Simulation summary

DFT-LDA run on ordered Hf0.4Ti0.6N (Immm, no. 71), selenium replacing nitrogen (next to 6 Ti), 10% Se doping finished: density of states within about 0.4 eV of the Fermi energy = 0.378 states/eV per atom